Q: What does optB88-vdW give for Ta4GaGe (space group I422)?
A: The near-Fermi-level density of states (DOS, window half-width ≈ 0.4 eV) is 0.589 states/eV per atom.

Q: What does PBEsol give for La2NiPtSi2 (space group Pc)?
A: The near-Fermi-level density of states (DOS, window half-width ≈ 0.4 eV) is 0.731 states/eV per atom, the shear modulus (VRH average) is 35.85 GPa, the VRH-averaged elastic modulus E is 96.95 GPa, the highest Γ-point phonon frequency of the simulation cell is 336.8 cm^-1, the enthalpy of mixing ΔH$_{mix}$ from the I41md end members LaNiSi and LaPtSi is 0.418 meV atom⁻¹ and the Poisson's ratio (Hill) is 0.352.

Task: estimate the MS-B86bl result for La$_{3}$FeBi (space group R3m, rhombohedral).
Answer: near-Fermi-level density of states (DOS, window half-width ≈ 0.4 eV) 0.754 states/eV per atom

Q: What does HSE06 give for Ta$_{4}$WRu (space group P4/mmm, tetragonal)?
A: The near-Fermi-level density of states (DOS, window half-width ≈ 0.4 eV) is 0.413 states/eV per atom.

Q: What does PBEsol give for Y$_{6}$P$_{3}$TeS$_{2}$ (space group C2/m, monoclinic) (+1.12% [100]/[010] shear strain)?
A: The near-Fermi-level density of states (DOS, window half-width ≈ 0.4 eV) is 0.330 states/eV per atom, the E$_{strained}$ − E$_{unstrained}$ is 0.528 meV atom⁻¹ and the stress in shear is 0.667 GPa.

Task: estimate the HSE06 result for Sn2PbTe3 (space group P6322).
Answer: near-Fermi-level density of states (DOS, window half-width ≈ 0.4 eV) 0.117 states/eV per atom and highest Γ-point phonon frequency of the simulation cell 125.4 cm^-1

Task: estimate the MS0 result for SiC$_{2}$As$_{4}$ (space group Pn$\bar{3}$m, cubic).
Answer: near-Fermi-level density of states (DOS, window half-width ≈ 0.4 eV) 0.741 states/eV per atom

Task: estimate the N12 result for Y2InP (space group C2/m).
Answer: near-Fermi-level density of states (DOS, window half-width ≈ 0.4 eV) 0.516 states/eV per atom

Q: What does PBEsol give for Ti2WAl3 (space group P2/m)?
A: The near-Fermi-level density of states (DOS, window half-width ≈ 0.4 eV) is 0.603 states/eV per atom and the highest Γ-point phonon frequency of the simulation cell is 363.8 cm^-1.

Q: What does optB88-vdW give for RhPdO2 (space group R-3m)?
A: The near-Fermi-level density of states (DOS, window half-width ≈ 0.4 eV) is 0.286 states/eV per atom.

Q: What does r2SCAN give for ZrTi$_{2}$Co$_{6}$Sn$_{3}$ (space group Immm, orthorhombic)?
A: The near-Fermi-level density of states (DOS, window half-width ≈ 0.4 eV) is 0.256 states/eV per atom, the spin polarization ratio near the Fermi energy is 63.75 %, the highest Γ-point phonon frequency of the simulation cell is 260.3 cm^-1, the maximum atom-resolved spin moment is 1.257 μ_B and the enthalpy of mixing ΔH$_{mix}$ from the Fm$\bar{3}$m end members ZrCo$_{2}$Sn and TiCo$_{2}$Sn is 9.868 meV atom⁻¹.

Task: estimate the r2SCAN+SOC result for LaYSbSe (space group P2/m).
Answer: near-Fermi-level density of states (DOS, window half-width ≈ 0.4 eV) 0.420 states/eV per atom and enthalpy of mixing ΔH$_{mix}$ from the R$\bar{3}$m end members La$_{2}$SbSe and Y$_{2}$SbSe 36.95 meV atom⁻¹

Q: What does BLYP give for Ir$_{6}$Zn$_{3}$ZrAl$_{2}$ (space group Immm, orthorhombic) (under biaxial strain of +1.5% in the (100) plane)?
A: The near-Fermi-level density of states (DOS, window half-width ≈ 0.4 eV) is 0.248 states/eV per atom.

Q: What does r2SCAN give for NiPt$_{3}$Si$_{8}$ (space group Pm$\bar{3}$m, cubic)?
A: The near-Fermi-level density of states (DOS, window half-width ≈ 0.4 eV) is 0.278 states/eV per atom and the highest Γ-point phonon frequency of the simulation cell is 416.2 cm^-1.

Q: What does r2SCAN+SOC give for MoRuRhSi (space group I4/mmm)?
A: The near-Fermi-level density of states (DOS, window half-width ≈ 0.4 eV) is 0.383 states/eV per atom.

Q: What does PBEsol give for Sc$_{2}$HfZrTi$_{4}$Sb$_{4}$ (space group Amm2, orthorhombic)?
A: The near-Fermi-level density of states (DOS, window half-width ≈ 0.4 eV) is 0.833 states/eV per atom, the shear modulus (VRH average) is 54.07 GPa, the VRH-averaged elastic modulus E is 140.1 GPa, the highest Γ-point phonon frequency of the simulation cell is 295.8 cm^-1, the enthalpy of mixing ΔH$_{mix}$ from the I4mm end members ScHfTi$_{2}$Sb$_{2}$ and ScZrTi$_{2}$Sb$_{2}$ is 0.072 meV atom⁻¹ and the Poisson's ratio (Hill) is 0.295.